| compound | symmetry | system | functional | remark | energy of substitution [eV] |
|---|---|---|---|---|---|
| In₂Pt₄LaCa | P6̄m2 | platinum-site silver (next to 3 Ca, 3 In, 1 La and 4 Pt), 1 in 16 | DFT (r2SCAN) | doubtful | 1.00 |
| Ti₃SiO₈ | P2/m | silicon-site palladium, 1 in 4 | PET-OMat-S (machine-learned potential) | - | 6.18 |